* trigonal Cr₆CaTe₁₃O₃₆ in P3: r2SCAN ρ 3.71 g/cc, E_compound − E_competing phases 57 meV per atom, cohesive energy Ec 4.24 eV/atom
* orthorhombic Sn₂InTe₂I in Cmcm: r²SCAN+rVV10 E_f -0.33 eV/atom
* orthorhombic AlMgAsTe in Pca2₁: r²SCAN+rVV10 cell volume per atom 27.4 A^3/atom
* monoclinic MgNaGeSe₃ in C2/m: r²SCAN+rVV10 magnetic moment per atom 0.00 μB per atom
* tetragonal MnFe₆Co₄Al intermetallic in P4/nmm, (100) surface: r2SCAN surface energy per unit area 2.57 J/m2
* tetragonal indium telluride In₂Te₅ in I4/m: HSE06 calculated E_gap 1.50 eV
* trigonal praseodymium iridium mercury boride PrIr₄Hg₂B₂ in P3̄1m: r2SCAN mean specific surface energy of the Wulff polyhedron 0.92 J/m2, Wulff area fraction of the main facet family 58 %, flatness of the equilibrium crystal habit 2.59, elongation ratio of the Wulff shape 1, sphericity Ψ of the equilibrium particle shape 0.75, formation energy of a 5-nanometer particle -0.294 eV/atom
* orthorhombic indium aluminum oxide In₄Al₂O₉ in Cmcm: r2SCAN cell volume per atom 11.6 A^3/atom
* orthorhombic SnPt₂CoHf₃Sb₂ in Imm2: r2SCAN G 64 GPa, elastic modulus 167 GPa
* trigonal magnesium niobium oxide MgNb₂O₆ in P3̄1m: HSE06 magnetic moment per atom 0.00 μB per atom
* monoclinic WLaCaLiO₆ in P2₁: r2SCAN G 54 GPa, elastic modulus 139 GPa
* triclinic RhNiFe₂SbAs₇ in P1: r2SCAN cell volume per atom 16.7 A^3/atom
* monoclinic PtSeO₃ in C2/m: r²SCAN+rVV10 ρ 7.58 g/cc, E_compound − E_competing phases 145 meV per atom, cohesive energy Ec 4.03 eV/atom
* monoclinic nickel platinum silicide NiPt₃Si₄(001) slab in P2₁/m, spin polarization neglected: r2SCAN surface energy per unit area 1.38 J/m2
* orthorhombic vanadium ruthenium boride V₂RuB₂ in Pmmn: PBEsol cell volume per atom 9.8 A^3/atom
* hexagonal HfNi₄Cu intermetallic in P6₃mc: r²SCAN, from the Fermi surface average plasma frequency ωp 2.37 eV
* norbergite-type Al₃BO₆: r²SCAN+rVV10 G 152 GPa, elastic modulus 374 GPa
* rhombohedral BeB₂N₂ in R3̄m: r²SCAN+rVV10 cell volume per atom 6.1 A^3/atom
* Ca2PaN3 in C2/m, (10-1) surface: r2SCAN ionisation energy 3.27 eV
* hexagonal Fe₃Mn₃As₂P in P6̄2m: r2SCAN bulk modulus B0 158 GPa
* Na3Cu3P2 in R-3m: DD-r²SCANH with spin-orbit coupling DD-r2SCANH minimum direct gap minus fundamental gap 0.24 eV
* orthorhombic neodymium nickel silicide NdNi₄Si(110) slab in Cmmm: RPBE non-dissociative N₂ adsorption energy with the RPBE functional -1.00 eV
* rhombohedral Ga₂Ti₈C₄Sb₃ in R3m: r2SCAN (remark: the magnetic order is undecided) maximum on-site magnetic moment 0.12 Bohr magnetons, Js 0.03 T, modulus of the electron spin polarization P(EF) 24 %
* monoclinic WPt intermetallic in P2/m, (001) surface: PBEsol surface energy per unit area 1.55 J/m2